r²SCAN run on NaNi2Se2 (#164), nonmagnetic calculation finished: incompressibility = 59 GPa
r²SCAN run on Fe2Co5Ni5 (#12) finished: incompressibility = 209 GPa
r²SCAN run on Ta6W3Re (P21/m) finished: incompressibility = 253 GPa
r²SCAN run on Gd2ReO5 (#85) finished: incompressibility = 145 GPa
r2SCAN+rVV10 run on CuTiF6 (P-1) finished: incompressibility = 34 GPa
r²SCAN run on V4W3Al (Im-3m) finished: incompressibility = 236 GPa
r2SCAN+rVV10 run on Th2Ga (#140) finished: incompressibility = 75 GPa
r²SCAN run on Mn7GeN2 (#123) finished: incompressibility = 108 GPa
r2SCAN+rVV10 run on thortveitite (Sc2Si2O7) (C2/m) finished: incompressibility = 175 GPa
r2SCAN+rVV10 run on Y2Cu2Ag (Cmmm) finished: incompressibility = 80 GPa
r²SCAN run on Mg2ZnO3 (#164) finished: incompressibility = 175 GPa
r2SCAN+rVV10 run on BaAg2S2 (#164) finished: incompressibility = 59 GPa
r²SCAN run on SrPtGe3 (I4mm) finished: incompressibility = 89 GPa
r²SCAN run on IrN2 (P21/c) finished: incompressibility = 367 GPa; vs experimental value: bulk modulus 428 GPa
r2SCAN+rVV10 run on RhAsSe (#198) finished: incompressibility = 149 GPa
r²SCAN run on CaCrO3 (#62) finished: incompressibility = 196 GPa; vs experimental value: bulk modulus 189 GPa (perovskite, 298 K, high-pressure x-ray diffraction)
r2SCAN+U run on ScV3O9 (#15) finished: incompressibility = 34 GPa
r²SCAN run on CuCdGaS3 (#122) finished: incompressibility = 75 GPa
r²SCAN run on Zr2Ni3Si (#194) finished: incompressibility = 177 GPa
r²SCAN run on Nb2Mo (#139) finished: incompressibility = 203 GPa
r2SCAN+rVV10 run on Hf3Zn3N (Fd-3m) finished: incompressibility = 155 GPa
r2SCAN+rVV10 run on Rb2CuTaTe4 (#70) finished: incompressibility = 18 GPa
r²SCAN run on CuRu2O6 (#150) finished: incompressibility = 234 GPa
r²SCAN run on Ta2W5 (R-3m) finished: incompressibility = 285 GPa